Computed values

We ran HSE on Co2P2SeS (P21, No. 4) (remark: doubtful: it includes the strain energy of another functional's geometry) and found that its ΔE_mix vs. P213 CoPS and P213 CoPSe is 14.59 meV/atom.